Computed values

compound; case; method; remark; vertical level above valence band of In0.5Ga0.5As (charge +1 to 0) [eV]; relaxation energy after the vertical transition (charge +1 to 0) [eV]; vertical level above valence band of In0.5Ga0.5As (charge 0 to +1) [eV]; relaxation energy after the vertical transition (charge 0 to +1) [eV]; mass-weighted displacement ΔQ between the charge states (+1/0) [amu^½ Å]
threefold-coordinated As with a dangling bond (bonded to one Al, one Ga and one In) near the interface of Al2O3 on As-terminated (001) In0.5Ga0.5As; 1.1 Å deep in In0.5Ga0.5As, interface 1, top As-terminated In0.5Ga0.5As(001)/Al2O3 interface; DFT-HSE06; "one site in one model; one charge is only metastable; this method failed its lab check on Si and SiC; includes rebonding"; 1.05; 0.49; -0.05; 0.61; 5.5